Relaxed structures from a DFT study of the reaction Zr(NEtMe)4 → Zr(NEtMe)3* + NEtMe* (dissociative adsorption) on bare TiN(100)

They can include metastable forms and reference structures, such as a clean host or a free molecule. Learned potentials proposed many of the starting structures, and made any amorphous part.

A slab (C12H32N56Ti52Zr), relaxed in r2SCAN+rVV10 with the first 52 atoms held:
153
Lattice="10.77 0 0 0 10.77 0 0 0 27.5" pbc="T T F"
N 0 0 6
Ti 2.071 0.414 6
N 4.142 0.828 6
Ti 6.213 1.243 6
N 8.285 1.657 6
Ti 10.356 2.071 6
N 1.657 2.485 6
Ti 3.728 2.9 6
N 5.799 3.314 6
Ti 7.87 3.728 6
N 9.941 4.142 6
Ti 1.243 4.557 6
N 3.314 4.971 6
Ti 5.385 5.385 6
N 7.456 5.799 6
Ti 9.527 6.213 6
N 0.828 6.628 6
Ti 2.9 7.042 6
N 4.971 7.456 6
Ti 7.042 7.87 6
N 9.113 8.285 6
Ti 0.414 8.699 6
N 2.485 9.113 6
Ti 4.557 9.527 6
N 6.628 9.941 6
Ti 8.699 10.356 6
Ti 0 0 8.112
N 2.071 0.414 8.112
Ti 4.142 0.828 8.112
N 6.213 1.243 8.112
Ti 8.285 1.657 8.112
N 10.356 2.071 8.112
Ti 1.657 2.485 8.112
N 3.728 2.9 8.112
Ti 5.799 3.314 8.112
N 7.87 3.728 8.112
Ti 9.941 4.142 8.112
N 1.243 4.557 8.112
Ti 3.314 4.971 8.112
N 5.385 5.385 8.112
Ti 7.456 5.799 8.112
N 9.527 6.213 8.112
Ti 0.828 6.628 8.112
N 2.9 7.042 8.112
Ti 4.971 7.456 8.112
N 7.042 7.87 8.112
Ti 9.113 8.285 8.112
N 0.414 8.699 8.112
Ti 2.485 9.113 8.112
N 4.557 9.527 8.112
Ti 6.628 9.941 8.112
N 8.699 10.356 8.112
N 10.765 0.015 10.249
Ti 2.055 0.441 10.222
N 4.144 0.831 10.232
Ti 6.237 1.251 10.237
Ti 3.7 2.893 10.239
N 5.8 3.313 10.242
Ti 7.9 3.704 10.249
N 9.943 4.14 10.248
N 3.31 4.964 10.241
Ti 5.391 5.378 10.224
N 7.456 5.793 10.23
Ti 9.535 6.183 10.221
N 0.832 6.621 10.229
Ti 2.9 7.03 10.219
N 4.97 7.453 10.235
Ti 7.039 7.874 10.218
N 9.113 8.286 10.226
Ti 0.416 8.704 10.22
N 2.485 9.115 10.232
Ti 4.556 9.528 10.217
N 6.628 9.946 10.231
Ti 8.697 10.394 10.214
N 8.292 1.662 10.269
N 1.649 2.482 10.275
Ti 1.229 4.521 10.255
Ti 10.351 2.099 10.396
Ti 4.15 0.816 12.22
Ti 5.795 3.313 12.228
Ti 3.321 4.973 12.231
Ti 7.427 5.821 12.222
Ti 0.844 6.66 12.223
Ti 4.967 7.455 12.229
Ti 9.105 8.28 12.2
Ti 2.5 9.107 12.216
Ti 6.619 9.924 12.222
Ti 0.009 10.716 12.24
N 2.083 0.391 12.338
Ti 9.923 4.238 12.349
N 9.517 6.262 12.307
N 8.7 10.339 12.323
N 6.203 1.226 12.378
Ti 8.274 1.623 12.406
Ti 1.686 2.452 12.426
N 3.745 2.895 12.378
N 7.847 3.742 12.37
N 1.258 4.581 12.379
N 5.381 5.383 12.397
N 2.905 7.042 12.392
N 7.04 7.873 12.393
N 0.415 8.702 12.395
N 4.556 9.518 12.38
N 10.35 2.082 12.562
H 3.917 0.526 14.541
H 7.722 4.777 14.527
H 9.992 9.874 14.535
N 9.813 4.678 14.643
H 10.686 6.597 14.554
H 7.468 10.199 14.551
H 1.344 0.15 14.685
N 8.31 1.373 14.739
N 1.678 2.217 14.725
H 1.075 5.262 14.721
H 8.533 6.333 14.67
Zr 10.218 2.554 14.826
H 7.149 3.146 14.826
H 6.224 1.659 14.942
H 3.667 2.906 14.985
H 2.457 4.164 14.995
C 8.534 5.294 15.043
C 0.098 5.615 15.034
C 8.13 -0.001 15.229
C 7.163 2.142 15.245
C 1.883 0.874 15.307
C 2.65 3.141 15.318
C 3.324 0.397 15.453
C 9.406 9.985 15.452
H 3.338 10.1 15.686
H 9.171 8.973 15.796
H 0.122 5.806 16.113
H 7.582 0.027 16.181
H 3.851 0.925 16.25
H 10.035 10.46 16.21
H 1.426 0.836 16.308
H 7.163 2.223 16.341
H 2.643 3.123 16.415
C 8.234 5.314 16.539
H 7.238 5.731 16.702
H 0.809 3.97 16.931
N 10.153 2.447 16.953
H 8.266 4.306 16.955
H 8.944 5.931 17.09
H 8.588 1.123 17.399
C 0.233 3.393 17.66
C 9.344 1.718 17.902
H 1.808 1.992 18.215
H 10.376 4.129 18.197
H 9.93 1.03 18.529
H 8.822 2.402 18.595
C 1.211 2.786 18.669
H 1.892 3.554 19.042
H 0.69 2.363 19.529

A slab (C12H32N56Ti52Zr), relaxed in r2SCAN+rVV10 with the first 52 atoms held:
153
Lattice="10.77 0 0 0 10.77 0 0 0 27.5" pbc="T T F"
N 0 0 6
Ti 2.071 0.414 6
N 4.142 0.828 6
Ti 6.213 1.243 6
N 8.285 1.657 6
Ti 10.356 2.071 6
N 1.657 2.485 6
Ti 3.728 2.9 6
N 5.799 3.314 6
Ti 7.87 3.728 6
N 9.941 4.142 6
Ti 1.243 4.557 6
N 3.314 4.971 6
Ti 5.385 5.385 6
N 7.456 5.799 6
Ti 9.527 6.213 6
N 0.828 6.628 6
Ti 2.9 7.042 6
N 4.971 7.456 6
Ti 7.042 7.87 6
N 9.113 8.285 6
Ti 0.414 8.699 6
N 2.485 9.113 6
Ti 4.557 9.527 6
N 6.628 9.941 6
Ti 8.699 10.356 6
Ti 0 0 8.112
N 2.071 0.414 8.112
Ti 4.142 0.828 8.112
N 6.213 1.243 8.112
Ti 8.285 1.657 8.112
N 10.356 2.071 8.112
Ti 1.657 2.485 8.112
N 3.728 2.9 8.112
Ti 5.799 3.314 8.112
N 7.87 3.728 8.112
Ti 9.941 4.142 8.112
N 1.243 4.557 8.112
Ti 3.314 4.971 8.112
N 5.385 5.385 8.112
Ti 7.456 5.799 8.112
N 9.527 6.213 8.112
Ti 0.828 6.628 8.112
N 2.9 7.042 8.112
Ti 4.971 7.456 8.112
N 7.042 7.87 8.112
Ti 9.113 8.285 8.112
N 0.414 8.699 8.112
Ti 2.485 9.113 8.112
N 4.557 9.527 8.112
Ti 6.628 9.941 8.112
N 8.699 10.356 8.112
N 0.002 0.001 10.244
Ti 2.065 0.439 10.238
N 4.138 0.831 10.226
Ti 6.208 1.239 10.217
N 8.291 1.657 10.231
Ti 3.688 2.899 10.22
N 5.797 3.314 10.228
Ti 7.902 3.733 10.221
N 9.944 4.144 10.247
N 3.299 4.966 10.248
Ti 5.379 5.385 10.219
N 7.462 5.801 10.23
Ti 2.874 7.027 10.217
N 4.969 7.457 10.229
Ti 7.054 7.871 10.221
N 9.12 8.281 10.24
Ti 0.42 8.671 10.237
N 2.483 9.116 10.236
Ti 4.557 9.528 10.22
N 6.631 9.941 10.234
Ti 8.704 10.361 10.222
Ti 10.383 2.101 10.252
N 1.652 2.493 10.273
Ti 9.562 6.199 10.253
N 0.831 6.62 10.27
Ti 1.214 4.552 10.396
Ti 4.159 0.827 12.222
Ti 8.267 1.629 12.223
Ti 5.804 3.306 12.202
Ti 3.369 4.982 12.24
Ti 7.42 5.816 12.222
Ti 4.978 7.472 12.213
Ti 9.111 8.291 12.231
Ti 2.499 9.126 12.222
Ti 6.627 9.936 12.229
Ti -0.001 10.764 12.229
N 3.748 2.898 12.337
N 7.821 3.718 12.307
Ti 9.843 4.127 12.348
N 2.921 7.05 12.323
N 2.083 0.401 12.375
N 6.214 1.241 12.381
N 10.34 2.046 12.38
Ti 1.689 2.464 12.424
N 5.383 5.387 12.392
N 9.504 6.229 12.372
Ti 0.863 6.652 12.409
N 7.042 7.876 12.395
N 0.423 8.714 12.381
N 4.563 9.527 12.391
N 8.701 10.351 12.396
N 1.23 4.557 12.563
H 4.16 1 14.521
H 7.92 2.554 14.541
H 3.853 5.985 14.488
H 8.543 5.968 14.55
H 2.618 8.209 14.55
N 9.396 4.056 14.647
H 9.582 1.949 14.691
N 1.889 2.545 14.723
H 3.689 3.613 14.719
H 7.388 4.646 14.681
N 1.124 6.707 14.736
Zr 0.747 4.491 14.821
H 9.82 7.139 14.851
H 1.95 0.44 14.976
H 0.345 1.127 15.021
C 8.903 2.729 15.02
H 0.096 8.541 14.98
C 8.358 5.019 15.057
C 2.34 7.374 15.22
C 1.377 1.307 15.321
C 3.214 2.824 15.312
C 10.764 7.485 15.267
C 4.178 1.643 15.407
C 3.54 6.473 15.416
H 5.204 1.998 15.529
H 4.4 7.056 15.76
H 8.738 2.619 16.097
H 3.336 5.699 16.16
H 2.123 7.859 16.182
H 3.942 0.993 16.251
H 3.081 3.221 16.332
H 1.415 1.323 16.418
H 10.703 7.434 16.362
C 8.233 5.272 16.557
H 7.475 6.039 16.733
H 10.618 2.73 16.927
N 0.842 4.589 16.945
H 9.183 5.613 16.971
H 7.928 4.376 17.099
H 1.555 6.487 17.392
C 0.29 3.436 17.63
C 1.248 5.585 17.916
H 1.037 2.872 18.208
H 10.263 3.733 18.333
H 3.255 4.833 18.284
H 0.38 5.87 18.541
C 2.381 5.16 18.853
H 2.085 4.342 19.511
H 2.682 5.998 19.485

A slab (C12H32N56Ti52Zr), relaxed in r2SCAN+rVV10 with the first 52 atoms held:
153
Lattice="10.77 0 0 0 10.77 0 0 0 27.5" pbc="T T F"
N 0 0 6
Ti 2.071 0.414 6
N 4.142 0.828 6
Ti 6.213 1.243 6
N 8.285 1.657 6
Ti 10.356 2.071 6
N 1.657 2.485 6
Ti 3.728 2.9 6
N 5.799 3.314 6
Ti 7.87 3.728 6
N 9.941 4.142 6
Ti 1.243 4.557 6
N 3.314 4.971 6
Ti 5.385 5.385 6
N 7.456 5.799 6
Ti 9.527 6.213 6
N 0.828 6.628 6
Ti 2.9 7.042 6
N 4.971 7.456 6
Ti 7.042 7.87 6
N 9.113 8.285 6
Ti 0.414 8.699 6
N 2.485 9.113 6
Ti 4.557 9.527 6
N 6.628 9.941 6
Ti 8.699 10.356 6
Ti 0 0 8.112
N 2.071 0.414 8.112
Ti 4.142 0.828 8.112
N 6.213 1.243 8.112
Ti 8.285 1.657 8.112
N 10.356 2.071 8.112
Ti 1.657 2.485 8.112
N 3.728 2.9 8.112
Ti 5.799 3.314 8.112
N 7.87 3.728 8.112
Ti 9.941 4.142 8.112
N 1.243 4.557 8.112
Ti 3.314 4.971 8.112
N 5.385 5.385 8.112
Ti 7.456 5.799 8.112
N 9.527 6.213 8.112
Ti 0.828 6.628 8.112
N 2.9 7.042 8.112
Ti 4.971 7.456 8.112
N 7.042 7.87 8.112
Ti 9.113 8.285 8.112
N 0.414 8.699 8.112
Ti 2.485 9.113 8.112
N 4.557 9.527 8.112
Ti 6.628 9.941 8.112
N 8.699 10.356 8.112
N 10.765 0.015 10.247
Ti 2.055 0.442 10.217
N 4.145 0.831 10.237
Ti 6.239 1.251 10.236
Ti 3.699 2.895 10.237
N 5.8 3.313 10.243
Ti 7.899 3.705 10.248
N 9.943 4.141 10.249
N 3.309 4.964 10.241
Ti 5.392 5.379 10.227
N 7.457 5.793 10.228
Ti 9.534 6.182 10.221
N 0.832 6.622 10.231
Ti 2.901 7.03 10.219
N 4.971 7.453 10.235
Ti 7.039 7.873 10.22
N 9.113 8.285 10.226
Ti 0.416 8.704 10.22
N 2.486 9.115 10.232
Ti 4.557 9.526 10.218
N 6.629 9.945 10.231
Ti 8.697 10.392 10.214
N 8.292 1.661 10.27
N 1.648 2.483 10.274
Ti 1.228 4.523 10.254
Ti 10.349 2.099 10.395
Ti 4.152 0.818 12.22
Ti 5.794 3.312 12.228
Ti 3.321 4.972 12.232
Ti 7.429 5.82 12.223
Ti 0.846 6.659 12.223
Ti 4.967 7.456 12.231
Ti 9.107 8.28 12.2
Ti 2.5 9.108 12.216
Ti 6.619 9.923 12.223
Ti 0.012 10.72 12.238
N 2.081 0.396 12.316
N 9.523 6.261 12.305
N 8.7 10.338 12.322
N 6.202 1.227 12.381
Ti 8.277 1.621 12.407
Ti 1.67 2.458 12.418
N 3.741 2.892 12.378
N 7.846 3.737 12.363
Ti 9.924 4.232 12.352
N 1.257 4.582 12.387
N 5.381 5.382 12.399
N 2.906 7.043 12.39
N 7.041 7.873 12.393
N 0.418 8.703 12.395
N 4.555 9.522 12.39
N 10.349 2.08 12.57
H 7.691 4.789 14.433
H 9.97 9.808 14.512
N 9.767 4.652 14.639
H 8.532 6.336 14.57
H 10.754 6.521 14.602
H 7.466 10.187 14.564
H 1.229 0.128 14.73
H 2.928 0.49 14.701
N 8.329 1.352 14.756
N 1.666 2.178 14.758
Zr 10.214 2.54 14.854
H 7.207 3.146 14.895
H 2.61 4.069 14.897
H 1.048 5.125 14.862
H 6.248 1.677 14.96
H 3.699 2.695 14.983
C 8.49 5.309 14.97
C 0.069 5.534 15.1
C 1.977 0.801 15.171
C 8.142 10.746 15.238
C 7.196 2.129 15.281
C 2.709 3.056 15.296
C 9.411 9.946 15.442
H 9.168 8.946 15.814
H 7.603 0.007 16.195
H 0.021 5.731 16.177
H 10.068 10.423 16.175
H 7.197 2.173 16.379
H 2.706 3.123 16.388
C 8.106 5.388 16.442
H 7.088 5.778 16.522
C 2.073 0.505 16.663
H 2.285 10.211 16.794
H 0.878 3.897 16.949
H 8.146 4.406 16.913
N 10.125 2.473 16.984
H 8.757 6.063 16.999
H 2.882 1.059 17.143
H 1.141 0.738 17.177
H 8.74 0.961 17.434
C 0.351 3.278 17.681
C 9.373 1.688 17.935
H 1.122 2.626 18.128
H 9.805 4.843 18.446
H 10.04 1.13 18.618
H 8.72 2.3 18.574
C 10.607 4.193 18.793
H 0.655 4.82 19.154
H 10.233 3.623 19.644

A slab (C12H32N56Ti52Zr), relaxed in r2SCAN+rVV10 with the first 52 atoms held:
153
Lattice="10.77 0 0 0 10.77 0 0 0 27.5" pbc="T T F"
N 0 0 6
Ti 2.071 0.414 6
N 4.142 0.828 6
Ti 6.214 1.243 6
N 8.285 1.657 6
Ti 10.356 2.071 6
N 1.657 2.485 6
Ti 3.728 2.9 6
N 5.799 3.314 6
Ti 7.87 3.728 6
N 9.942 4.142 6
Ti 1.243 4.557 6
N 3.314 4.971 6
Ti 5.385 5.385 6
N 7.456 5.799 6
Ti 9.527 6.214 6
N 0.828 6.628 6
Ti 2.9 7.042 6
N 4.971 7.456 6
Ti 7.042 7.87 6
N 9.113 8.285 6
Ti 0.414 8.699 6
N 2.485 9.113 6
Ti 4.557 9.527 6
N 6.628 9.942 6
Ti 8.699 10.356 6
Ti 0 0 8.112
N 2.071 0.414 8.112
Ti 4.142 0.828 8.112
N 6.214 1.243 8.112
Ti 8.285 1.657 8.112
N 10.356 2.071 8.112
Ti 1.657 2.485 8.112
N 3.728 2.9 8.112
Ti 5.799 3.314 8.112
N 7.87 3.728 8.112
Ti 9.942 4.142 8.112
N 1.243 4.557 8.112
Ti 3.314 4.971 8.112
N 5.385 5.385 8.112
Ti 7.456 5.799 8.112
N 9.527 6.214 8.112
Ti 0.828 6.628 8.112
N 2.9 7.042 8.112
Ti 4.971 7.456 8.112
N 7.042 7.87 8.112
Ti 9.113 8.285 8.112
N 0.414 8.699 8.112
Ti 2.485 9.113 8.112
N 4.557 9.527 8.112
Ti 6.628 9.942 8.112
N 8.699 10.356 8.112
N 0.002 0.002 10.243
Ti 2.062 0.438 10.239
N 4.139 0.828 10.233
Ti 6.212 1.237 10.218
N 8.291 1.658 10.23
Ti 3.692 2.899 10.21
N 5.799 3.313 10.224
Ti 7.903 3.734 10.222
N 9.944 4.144 10.247
N 3.3 4.967 10.238
Ti 5.379 5.385 10.222
N 7.462 5.801 10.23
Ti 2.873 7.025 10.224
N 4.968 7.454 10.232
Ti 7.053 7.87 10.222
N 9.119 8.281 10.24
Ti 0.42 8.672 10.237
N 2.483 9.115 10.238
Ti 4.557 9.523 10.215
N 6.631 9.939 10.235
Ti 8.706 10.363 10.223
Ti 10.378 2.1 10.255
N 1.652 2.494 10.275
Ti 9.56 6.199 10.253
N 0.83 6.621 10.269
Ti 1.214 4.555 10.383
Ti 0.003 0 12.229
Ti 4.157 0.814 12.221
Ti 8.269 1.629 12.228
Ti 5.804 3.302 12.198
Ti 3.365 4.98 12.233
Ti 7.421 5.812 12.222
Ti 4.976 7.468 12.218
Ti 9.109 8.292 12.231
Ti 2.497 9.122 12.226
Ti 6.628 9.936 12.231
N 3.747 2.891 12.304
N 7.824 3.714 12.306
Ti 9.846 4.126 12.346
N 2.917 7.051 12.334
N 2.086 0.41 12.388
N 6.21 1.236 12.391
N 10.344 2.053 12.38
Ti 1.698 2.49 12.395
N 5.38 5.38 12.399
N 9.501 6.228 12.377
Ti 0.853 6.652 12.407
N 7.041 7.874 12.393
N 0.422 8.717 12.375
N 4.562 9.524 12.389
N 8.701 10.351 12.395
N 1.229 4.561 12.568
H 8.12 2.392 14.474
H 4.281 3.162 14.588
H 7.34 4.536 14.629
H 3.325 4.64 14.626
H 8.442 5.932 14.563
H 0.627 0.516 14.687
N 9.392 4.049 14.664
N 1.043 6.7 14.731
H 3.138 6.744 14.718
H 9.821 2.009 14.765
N 2.179 2.844 14.798
H 2.389 8.317 14.832
H 3.091 0.958 14.897
Zr 0.726 4.488 14.864
H 9.762 7.206 14.885
H 0.095 8.579 14.863
C 3.392 3.616 15.046
C 8.29 4.946 15.007
C 9.019 2.683 15.062
C 2.314 7.274 15.201
C 10.732 7.556 15.241
C 2.355 1.553 15.469
C 1.1 0.731 15.65
H 3.593 3.749 16.117
H 8.167 5.086 16.086
H 1.348 10.545 16.115
H 0.377 1.245 16.284
H 10.694 7.604 16.333
H 2.81 1.703 16.459
C 8.673 2.462 16.53
H 8.478 1.399 16.691
C 2.543 7.281 16.709
H 7.779 3.008 16.832
H 9.922 5.737 16.896
H 3.541 7.672 16.919
N 0.754 4.368 16.994
H 2.473 6.269 17.114
H 9.502 2.764 17.17
H 1.827 7.909 17.241
H 2.476 3.321 17.527
C 10.541 5.223 17.632
C 1.622 3.797 18.006
H 9.847 4.674 18.285
H 0.249 6.002 18.251
H 0.62 1.901 18.374
H 2.036 4.607 18.636
C 0.975 2.767 18.935
H 0.13 3.184 19.486
H 1.704 2.418 19.669

A slab (C12H32N56Ti52Zr), relaxed in r2SCAN+rVV10 with the first 52 atoms held:
153
Lattice="10.77 0 0 0 10.77 0 0 0 27.5" pbc="T T F"
N 0 0 6
Ti 2.071 0.414 6
N 4.142 0.828 6
Ti 6.213 1.243 6
N 8.285 1.657 6
Ti 10.356 2.071 6
N 1.657 2.485 6
Ti 3.728 2.9 6
N 5.799 3.314 6
Ti 7.87 3.728 6
N 9.941 4.142 6
Ti 1.243 4.557 6
N 3.314 4.971 6
Ti 5.385 5.385 6
N 7.456 5.799 6
Ti 9.527 6.213 6
N 0.828 6.628 6
Ti 2.9 7.042 6
N 4.971 7.456 6
Ti 7.042 7.87 6
N 9.113 8.285 6
Ti 0.414 8.699 6
N 2.485 9.113 6
Ti 4.557 9.527 6
N 6.628 9.941 6
Ti 8.699 10.356 6
Ti 0 0 8.112
N 2.071 0.414 8.112
Ti 4.142 0.828 8.112
N 6.213 1.243 8.112
Ti 8.285 1.657 8.112
N 10.356 2.071 8.112
Ti 1.657 2.485 8.112
N 3.728 2.9 8.112
Ti 5.799 3.314 8.112
N 7.87 3.728 8.112
Ti 9.941 4.142 8.112
N 1.243 4.557 8.112
Ti 3.314 4.971 8.112
N 5.385 5.385 8.112
Ti 7.456 5.799 8.112
N 9.527 6.213 8.112
Ti 0.828 6.628 8.112
N 2.9 7.042 8.112
Ti 4.971 7.456 8.112
N 7.042 7.87 8.112
Ti 9.113 8.285 8.112
N 0.414 8.699 8.112
Ti 2.485 9.113 8.112
N 4.557 9.527 8.112
Ti 6.628 9.941 8.112
N 8.699 10.356 8.112
N 0.003 0.001 10.229
Ti 2.072 0.443 10.211
N 4.145 0.825 10.231
Ti 6.21 1.244 10.219
N 8.292 1.659 10.238
Ti 10.391 2.08 10.22
Ti 3.694 2.887 10.218
N 5.795 3.31 10.234
Ti 7.879 3.755 10.222
Ti 1.235 4.529 10.218
N 3.317 4.966 10.237
Ti 5.41 5.385 10.235
Ti 2.897 7.031 10.217
N 4.976 7.454 10.235
N 9.114 8.288 10.242
Ti 0.398 8.695 10.228
N 2.486 9.115 10.236
Ti 4.565 9.524 10.222
N 6.63 9.937 10.234
Ti 8.703 10.332 10.227
N 1.657 2.486 10.26
N 9.94 4.152 10.262
N 7.457 5.801 10.253
N 0.823 6.621 10.261
Ti 7.066 7.853 10.254
Ti 9.508 6.236 10.393
Ti 0.025 0.025 12.221
Ti 4.144 0.819 12.227
Ti 8.273 1.648 12.215
Ti 5.801 3.285 12.216
Ti 3.324 4.953 12.225
Ti 4.951 7.462 12.226
Ti 2.496 9.112 12.216
Ti 6.608 9.956 12.227
N 2.087 0.393 12.329
Ti 9.969 4.074 12.258
Ti 0.909 6.636 12.256
Ti 9.122 8.391 12.344
N 8.697 10.399 12.345
N 6.213 1.241 12.397
N 10.356 2.072 12.369
N 3.742 2.89 12.355
N 7.873 3.711 12.362
N 1.251 4.554 12.37
N 5.36 5.364 12.369
Ti 7.375 5.755 12.352
N 2.906 7.037 12.395
N 7.029 7.876 12.388
N 0.438 8.713 12.358
N 4.556 9.524 12.394
N 9.521 6.234 12.517
Ti 1.683 2.48 12.561
N 1.716 2.321 14.531
H 3.297 0.948 14.555
Zr 9.294 6.481 14.606
H 6.862 3.6 14.746
H 5.842 7.191 14.715
N 9.126 8.638 14.669
H 7.025 8.767 14.657
H 10.199 10.445 14.655
H 1.796 5.356 14.839
N 7.294 5.674 14.772
H 0.41 8.975 14.777
H 7.86 10.312 14.911
H 0.018 3.47 14.965
H 5.197 5.573 15.009
H 4.227 3.195 15.146
H 8.513 3.994 15.094
C 7.878 9.235 15.147
C 10.262 9.442 15.133
C 2.761 1.623 15.244
C 6.036 6.247 15.23
C 7.478 4.32 15.314
H 2.269 7.743 15.277
C 0.59 2.63 15.375
H 10.662 1.779 15.487
C 1.539 5.778 15.819
N 0.111 6.042 15.848
C 3.777 2.55 15.906
H 2.328 0.949 16.004
C 2.383 7.021 16.09
H 3.442 6.761 16.159
H 7.74 9.136 16.232
H 6.029 6.459 16.308
H 4.571 1.982 16.4
H 0.899 2.928 16.388
H 1.789 5.002 16.557
C 10.353 9.658 16.639
H 3.299 3.189 16.653
C 7.187 4.132 16.798
H 0.517 10.173 16.874
H 6.121 4.222 17.01
H 2.093 7.507 17.024
H 9.536 10.27 17.024
H 7.499 3.13 17.1
C 10.338 6.002 17.192
H 9.29 6.354 17.205
H 10.351 8.703 17.167
H 7.721 4.852 17.42
H 10.336 4.986 17.618
H 0.105 6.658 17.891

A slab (C12H32N56Ti52Zr), relaxed in r2SCAN+rVV10 with the first 52 atoms held:
153
Lattice="10.77 0 0 0 10.77 0 0 0 27.5" pbc="T T F"
N 0 0 6
Ti 2.071 0.414 6
N 4.142 0.828 6
Ti 6.213 1.243 6
N 8.285 1.657 6
Ti 10.356 2.071 6
N 1.657 2.485 6
Ti 3.728 2.9 6
N 5.799 3.314 6
Ti 7.87 3.728 6
N 9.941 4.142 6
Ti 1.243 4.557 6
N 3.314 4.971 6
Ti 5.385 5.385 6
N 7.456 5.799 6
Ti 9.527 6.213 6
N 0.828 6.628 6
Ti 2.9 7.042 6
N 4.971 7.456 6
Ti 7.042 7.87 6
N 9.113 8.285 6
Ti 0.414 8.699 6
N 2.485 9.113 6
Ti 4.557 9.527 6
N 6.628 9.941 6
Ti 8.699 10.356 6
Ti 0 0 8.112
N 2.071 0.414 8.112
Ti 4.142 0.828 8.112
N 6.213 1.243 8.112
Ti 8.285 1.657 8.112
N 10.356 2.071 8.112
Ti 1.657 2.485 8.112
N 3.728 2.9 8.112
Ti 5.799 3.314 8.112
N 7.87 3.728 8.112
Ti 9.941 4.142 8.112
N 1.243 4.557 8.112
Ti 3.314 4.971 8.112
N 5.385 5.385 8.112
Ti 7.456 5.799 8.112
N 9.527 6.213 8.112
Ti 0.828 6.628 8.112
N 2.9 7.042 8.112
Ti 4.971 7.456 8.112
N 7.042 7.87 8.112
Ti 9.113 8.285 8.112
N 0.414 8.699 8.112
Ti 2.485 9.113 8.112
N 4.557 9.527 8.112
Ti 6.628 9.941 8.112
N 8.699 10.356 8.112
N 0.002 0.001 10.228
Ti 2.072 0.442 10.21
N 4.145 0.825 10.231
Ti 6.211 1.244 10.219
N 8.292 1.659 10.239
Ti 10.389 2.081 10.219
Ti 3.694 2.887 10.219
N 5.795 3.31 10.233
Ti 7.879 3.755 10.222
Ti 1.233 4.529 10.218
N 3.317 4.966 10.235
Ti 5.41 5.385 10.232
Ti 2.896 7.03 10.216
N 4.977 7.454 10.233
N 9.115 8.288 10.247
Ti 0.398 8.692 10.229
N 2.486 9.115 10.235
Ti 4.566 9.524 10.222
N 6.631 9.937 10.233
Ti 8.703 10.333 10.226
N 1.657 2.485 10.26
N 9.939 4.154 10.27
N 7.458 5.801 10.251
N 0.821 6.62 10.267
Ti 7.069 7.854 10.256
Ti 9.508 6.236 10.402
Ti 0.023 0.022 12.219
Ti 4.143 0.819 12.226
Ti 8.276 1.651 12.215
Ti 5.801 3.284 12.216
Ti 3.323 4.952 12.222
Ti 4.952 7.462 12.223
Ti 2.495 9.112 12.214
Ti 6.613 9.955 12.227
N 2.086 0.393 12.329
Ti 9.967 4.087 12.274
Ti 7.376 5.759 12.35
Ti 0.905 6.629 12.267
N 8.699 10.395 12.345
N 6.214 1.24 12.396
N 10.353 2.072 12.365
N 3.741 2.889 12.358
N 7.872 3.71 12.359
N 1.254 4.552 12.361
N 5.359 5.364 12.361
N 2.909 7.038 12.382
N 7.028 7.877 12.388
Ti 9.131 8.377 12.358
N 0.44 8.712 12.354
N 4.557 9.525 12.394
N 9.516 6.236 12.531
Ti 1.676 2.478 12.553
N 1.667 2.327 14.522
H 3.238 0.947 14.583
H 6.717 3.623 14.629
H 7.063 8.85 14.647
H 10.32 10.367 14.64
N 7.243 5.671 14.737
Zr 9.259 6.446 14.658
H 5.903 7.286 14.673
N 9.154 8.616 14.654
H 0.456 8.855 14.774
H 10.767 3.533 14.927
H 1.951 5.05 14.875
H 5.144 5.712 14.933
H 2.103 6.819 14.979
H 7.973 10.338 14.963
H 8.351 3.927 15.119
C 10.328 9.365 15.125
H 4.176 3.166 15.218
C 6.019 6.326 15.18
C 7.937 9.255 15.157
C 2.684 1.617 15.262
C 0.535 2.672 15.344
C 7.32 4.298 15.263
H 10.574 1.845 15.436
C 2.144 5.888 15.553
H 3.158 5.787 15.945
H 2.223 0.942 16.004
C 3.68 2.536 15.962
N 10.555 6.099 16.24
H 7.79 9.118 16.237
H 6.004 6.523 16.261
H 0.834 2.955 16.364
H 4.441 1.963 16.5
C 10.43 9.589 16.628
H 3.175 3.191 16.677
C 6.885 4.075 16.707
C 1.145 5.907 16.687
H 5.812 4.225 16.827
H 0.595 10.108 16.848
H 7.099 3.039 16.98
H 9.616 10.203 17.018
H 8.634 6.43 17.081
H 10.438 8.636 17.157
H 1.225 4.971 17.266
H 7.401 4.721 17.414
C 9.656 6.128 17.378
H 1.407 6.714 17.395
H 9.563 5.15 17.874
H 9.973 6.856 18.141
